Calculations on HfNbV2S8 [P2/m] with DFT-LDA yield a lattice constant a of 6.070 Å, a lattice constant b of 3.257 Å, a lattice constant c of 10.57 Å, a density of 5.004 g/cm³, a mean distance to the nearest neighbour of 2.333 Å and a β of the conventional cell of 90.08 °.
With MACE-MPA-0 (machine-learned potential), we obtain for TiTaRuAl [F$\bar{4}$3m, #216] (pressure: 2 GPa) a volume of 15.7 Å³/atom.
Calculations on Na2CuClBr2 [P3m1] with DFT (PBE) yield a volume of 23.4 Å³/atom.
With DFT (PBE), we obtain for MnCoCuPb [F-43m] a net moment of 1.12 μB/atom.
Calculations on Sr$_2$LuIn [Fm$\bar{3}$m, #225] with DFT (PBE) yield a volume of 35.9 Å³/atom.
With EAM (force field), we obtain for PtCu$_2$Al [R3m, #160] a volume of 12.8 Å³/atom.
With DFT (PBE), we obtain for Ni3Pd [Pmm2] a density of states within about 0.2 eV of the Fermi level of 1.905 states/eV per atom, a mean Fermi velocity of 1.802 10⁵ m/s, a spin polarisation near the Fermi level of -82.11 % and a largest spin moment on one atom of 0.735 μB.
With DFT-LDA, we obtain for α-cristobalite SiO$_2$ [P4$_1$2$_1$2, #92] an energy of formation of -3.03 eV/atom. Measurements on SiO2 (P41212) find a formation enthalpy of -909.5 kJ/mol (α-cristobalite, 298 K).
Calculations on KH2PO3S [Cm] (+2% biaxial strain in the (100) plane) with DFT (PBE) yield an energy relative to the unstrained cell of 1.104 meV/atom and a mean in-plane stress, positive in tension of 0.554 GPa.
Calculations on delta1-MoN ([1$\bar{1}$00] axis strained uniaxially by +2%) with PET-MAD-S 1.6 (machine-learned potential) yield a lowest optical phonon at the zone centre (negative if imaginary) of 304.1 cm⁻¹.
Calculations on AlSiGeTaO$_8$ [I$\bar{4}$m2, #119] with PET-OMat-S (machine-learned potential) yield a volume of 10.3 Å³/atom.
Calculations on WMo$_2$N$_3$ [P6$_3$/mmc, #194] with r2SCAN meta-GGA yield a density of states within about 0.4 eV of the Fermi level of 0.433 states/eV per atom.